We ran r²SCAN+rVV10 on HfCp2Me2 adsorbed on amorphous HfO2 with 6.7 OH per nm² (coverage 0.84 per nm², intact) (remark: one small patch, and a learned potential made the glass) and found that its shortest non-bonded adsorbate H to surface Hf distance is 3.12 Å and its maximum adsorption-induced Hf–C bond length change is 0.036 Å.